Si2N2O (Cmc2_1, no. 36) was studied in PBEsol, where its electron effective mass equals 0.46 m_e.

In2Ga3AlAs5P (P1, no. 1) was studied in LDA, where its electron effective mass equals 0.04 m_e.

A sheet of orthorhombic PbO (1 monolayer) was studied in r2SCAN+rVV10, where its electron effective mass equals 0.41 m_e.

Within mBJ, Sc6AlGa3N10 (Amm2, no. 38) is found to have an electron effective mass of 0.40 m_e.

K2La2SiC3O12 (Pm, no. 6) was studied in PBEsol, where its electron effective mass equals 1.00 m_e.

BiSeBr (Pnma, no. 62) was studied in MS2, where its electron effective mass equals 0.42 m_e.

Within GLLB-SC, Zn3S2Te (R3, no. 146) is found to have an electron effective mass of 0.19 m_e.

Within vdW-DF2, Li9BiSb2 (Immm, no. 71) (remark: doubtful) is found to have an electron effective mass of 0.36 m_e.